Calculations on the gas-phase ion-pair formation e⁻ + BCl2(OiPr) → BCl(OiPr)⁺ + Cl⁻ + e⁻ with CCSD(T)//ωB97X-D3(BJ) (remark: not checked against measurements) yield a thermochemical threshold energy at 0 K of 7.89 eV. Calculations on the gas-phase dissociative ionization e⁻ + MoMe(CO)3 → Mo(CO)3 + CH3⁺ + 2 e⁻ with CCSD(T)//ωB97X-D3(BJ) (remark: not checked against measurements) yield a thermochemical threshold energy at 0 K of 11.40 eV. With B2GP-PLYP-D3(BJ)//ωB97X-D3(BJ), we obtain for the gas-phase dissociative ionization e⁻ + MoO(OEt) → Mo(OEt)⁺ + O + 2 e⁻ (remark: not checked against measurements) a thermochemical threshold energy at 0 K of 13.88 eV. With r2SCAN-D4//ωB97X-D3(BJ), we obtain for the gas-phase dissociative ionization e⁻ + InMe2(NiPr2) → InMe(NiPr2) + CH3⁺ + 2 e⁻ (remark: not checked against measurements) a thermochemical threshold energy at 0 K of 12.56 eV. With PBE0-D3(BJ)//ωB97X-D3(BJ), we obtain for the gas-phase ion-pair formation e⁻ + MoO2(NMe2) → MoO(NMe2)⁺ + O⁻ + e⁻ (remark: not checked against measurements) a thermochemical threshold energy at 0 K of 12.26 eV. With PBE0-D3(BJ)//ωB97X-D3(BJ), we obtain for the gas-phase dissociative electron attachment e⁻ + WHF → WF⁻ + H (remark: not checked against measurements) a thermochemical threshold energy at 0 K of 1.95 eV. With CCSD(T)//ωB97X-D3(BJ), we obtain for gas-phase negative ion formation via e⁻ + GeHFCl2 → GeHFCl + Cl⁻ (remark: not checked against measurements) a thermochemical threshold energy at 0 K of 0.56 eV. With r2SCAN-D4//ωB97X-D3(BJ), we obtain for gas-phase negative ion formation via e⁻ + FeCl2(CO)4 → FeCl(CO)4 + Cl⁻ (remark: not checked against measurements) a thermochemical threshold energy at 0 K of -1.24 eV. Calculations on the gas-phase dissociative ionization e⁻ + NiOI → NiO + I⁺ + 2 e⁻ with B2GP-PLYP-D3(BJ)//ωB97X-D3(BJ) (remark: not checked against measurements; includes a large, rough spin-orbit shift; spin-contaminated) yield a thermochemical threshold energy at 0 K of 12.84 eV. Calculations on the gas-phase ion-pair formation e⁻ + RuCpCl(CO)2 → RuCp(CO)2⁺ + Cl⁻ + e⁻ with r2SCAN-D4//ωB97X-D3(BJ) (remark: not checked against measurements) yield a thermochemical threshold energy at 0 K of 6.80 eV. With PBE0-D3(BJ)//ωB97X-D3(BJ), we obtain for the gas-phase dissociative ionization e⁻ + ZnCl(dmp) → ZnCl⁺ + dmp + 2 e⁻ (dmp: 3-dimethylaminopropyl) (remark: not checked against measurements) a thermochemical threshold energy at 0 K of 12.41 eV. With r2SCAN-D4//ωB97X-D3(BJ), we obtain for the ionizing collision of an electron with a free IrCl(CO)3 molecule producing Ir(CO)3 + Cl⁺ + 2e (remark: not checked against measurements) a thermochemical threshold energy at 0 K of 16.94 eV. With ωB97M-V//ωB97X-D3(BJ), we obtain for the ionizing collision of an electron with a free HfH2Cl molecule producing HfH2 + Cl⁺ + 2e (remark: not checked against measurements; spin-contaminated) a thermochemical threshold energy at 0 K of 18.38 eV. Calculations on the gas-phase dissociative electron attachment e⁻ + RuCpMe(CO)2 → RuCpMe(CO)⁻ + CO with B2GP-PLYP-D3(BJ)//ωB97X-D3(BJ) (remark: not checked against measurements) yield a thermochemical threshold energy at 0 K of 0.94 eV. With CCSD(T)//ωB97X-D3(BJ), we obtain for the gas-phase dissociative electron attachment e⁻ + iPrOH → iPr + OH⁻ (parent molecule: isopropanol) (remark: not checked against measurements) a thermochemical threshold energy at 0 K of 2.24 eV. Calculations on the electron-induced dipolar dissociation of gaseous AlH2(OSiH3) into AlH2⁺ and SiH3O⁻ with CCSD(T)//ωB97X-D3(BJ) (remark: not checked against measurements) yield a thermochemical threshold energy at 0 K of 9.75 eV. With ωB97M-V//ωB97X-D3(BJ), we obtain for gas-phase negative ion formation via e⁻ + CF3OO → CF3O + O⁻ (parent molecule: trifluoromethylperoxyl radical) (remark: not checked against measurements) a thermochemical threshold energy at 0 K of 1.18 eV. With r2SCAN-D4//ωB97X-D3(BJ), we obtain for the gas-phase dissociative electron attachment e⁻ + SiH3(nPr) → SiH3⁻ + nPr (remark: not checked against measurements) a thermochemical threshold energy at 0 K of 1.99 eV. With B2GP-PLYP-D3(BJ)//ωB97X-D3(BJ), we obtain for the gas-phase dissociative ionization e⁻ + AuMe(NH3) → Au(NH3)⁺ + CH3 + 2 e⁻ (remark: not checked against measurements) a thermochemical threshold energy at 0 K of 10.16 eV. With PBE0-D3(BJ)//ωB97X-D3(BJ), we obtain for the AsCl2⁺ + NCO + 2e⁻ channel in electron ionization of gas-phase AsCl2(NCO) (remark: not checked against measurements) a thermochemical threshold energy at 0 K of 11.89 eV. With ωB97M-V//ωB97X-D3(BJ), we obtain for the electron-attachment-induced fragmentation of vapor-phase RhCl(PF3) into Rh(PF3)⁻ and neutral Cl (remark: not checked against measurements; unsure, as CCSD(T) disagrees; a ground state's spin is unsure) a thermochemical threshold energy at 0 K of 1.98 eV. With PBE0-D3(BJ)//ωB97X-D3(BJ), we obtain for the gas-phase dissociative electron attachment e⁻ + SnEt2Cl2 → SnEtCl2 + C2H5⁻ (remark: not checked against measurements) a thermochemical threshold energy at 0 K of 2.95 eV. With ωB97M-V//ωB97X-D3(BJ), we obtain for the gas-phase dissociative electron attachment e⁻ + FeI2 → FeI⁻ + I (remark: not checked against measurements) a thermochemical threshold energy at 0 K of 1.51 eV. Calculations on the gas-phase dissociative ionization e⁻ + YCl2 → YCl⁺ + Cl + 2 e⁻ with B2GP-PLYP-D3(BJ)//ωB97X-D3(BJ) (remark: not checked against measurements) yield a thermochemical threshold energy at 0 K of 11.46 eV.